Calculated properties

cubic lutetium dihydride | DFT (PBEsol) | elastic stiffness coefficient c44 81.71 GPa | isotropically averaged Drude plasma energy 5.132 eV | direction-averaged ρλ 13.74 10⁻¹⁶ Ω m² | Hill-averaged Poisson ratio 0.230 | longitudinal sound velocity vl (polycrystalline) 4.386 km/s | polycrystalline transverse sound velocity 2.599 km/s